Computed values

SCAN gives hexagonal ordered W0.5Mo0.5B2 (No. 186) a N(E) within ~0.4 eV of E_F of 0.269 states/eV per atom.
PET-OMAD-S (machine-learned potential) gives hexagonal Co3 Ge2 Si1 Ti3 (No. 174) a mean atomic volume of 13 Å³ per atom.
GGA-PBEsol gives Au2AgSn2 (P3m1) (on the lattice of Pd2AgSn2) a mean nearest-neighbour distance of 2.651 Å and a mean bond length between the Au site and its 11 nearest neighbours of 2.882 Å.
PBE+U predicts that PrYCr2O6 (Imm2) has a formation energy of -3.1 eV per atom.
GGA-PBE gives YAlN2 (P-6m2) (remark: doubtful) a direction-averaged hole mass m_h (harmonic mean) of 0.252 mₑ.
PBE+D3(BJ) predicts that trigonal ordered SnS0.75Se1.25 (No. 156) has a formation energy of -0.2 eV per atom.
GGA-PBEsol predicts that LaRu3SiSb (P-6m2) (+1.6% uniaxial strain along [1-100]) has a calculated electronic band gap of 0.0 eV.
HSE06@PBE gives HfGeSi2O8 (P2/m) a calculated minimum direct band gap of 3.844 eV.
SevenNet-l3i5+D3(BJ) (machine-learned potential) predicts that Sc4AlN5 (C2/m) (remark: without LO-TO splitting) has a highest phonon wavenumber at q = 0 (without LO–TO splitting) of 698 1/cm.
SCAN gives pre-perovskite PbTiO3 (I4/m) a calculated electronic band gap of 2.7 eV.
r²SCAN gives orthorhombic Mo2 Ta3 W1 (No. 38) (-2.25% uniaxial strain along [010], other dimensions held) a calculated electronic band gap of 0.0 eV.
GGA-PBE gives trigonal Cd3 Mg1 S6 Zn2 (No. 156) (+1.5% uniaxial strain along [1-100]) a strain averaged over the two transverse directions of -0.488 %.
GGA-PBE predicts that tetragonal O4 Sc1 Ta1 (No. 115) (at 4.5 GPa) has a mean atomic volume of 10 Å³ per atom.
PBE+D3(BJ) predicts that monoclinic Hf1 Pt1 S4 (No. 10) has a formation energy of -1.0 eV per atom.
MACE-MPA-0 (machine-learned potential) predicts that tetragonal Cu4 Ni3 (No. 139) has a mean atomic volume of 12 Å³ per atom.
GGA-PBE predicts that orthorhombic As1 Cr1 (No. 62) (-2.4% biaxial strain in the (100) plane) has a longest As–neighbour distance in the first coordination sphere of 2.550 Å.
GGA-PBEsol gives orthorhombic Ti2 W5 (No. 69) (-1% uniaxial strain along [100]) a mean atomic volume of 16 Å³ per atom.
PBE+D3(BJ) predicts that hexagonal S1 Zn1 (No. 194) (started as NiAs type) has a formation energy of -0.6 eV per atom. Experimentally, S1 Zn1 (F-43m) has a formation enthalpy of -205.98 kJ/mol (298 K, more stable of two crystalline forms).
PET-OMat-S (machine-learned potential) gives tetragonal ordered In0.5Ga0.5N (No. 115) a stiffness matrix element C44 of 104.1 GPa.
HSE predicts that trigonal ordered Mg0.5Zn0.5Te (No. 156) has a calculated minimum direct band gap of 2.152 eV.
GGA-PBEsol gives HfTaCrN3 (Imm2) a formation energy of -1.2 eV per atom.
GGA-PBEsol gives MgZn3O4 (P3m1) (-2.4% biaxial strain in the (0001) plane) a direction-averaged hole mass m_h (harmonic mean) of 0.637 mₑ, a strain-induced change in total energy of 9.640 meV/atom and an average of the two in-plane principal stresses (tension taken as positive) of -5.362 GPa.
r²SCAN predicts that rhombohedral ordered ZnSn0.5Ge0.5O3 (No. 146) has an electron effective mass of 0.21 mₑ.
DFT-LDA predicts that monoclinic Cl2 Mn1 (No. 12) (on the lattice of MnBr2) has a magnetization M of 0.0 μ_B/atom.